DFT results

crystal; symmetry; functional; result
Rb5CoO2Se; P4/mmm; r2SCAN+rVV10; valence-band separation Ev1 − Ev2 within the VBM spin channel 0.02 eV
Ra2AlAmO5; P2_1; r2SCAN meta-GGA; "valence-band separation Ev1 − Ev2 within the VBM spin channel 0.00 eV; energy separation between the spin-up and spin-down valence-band maxima 2.72 eV"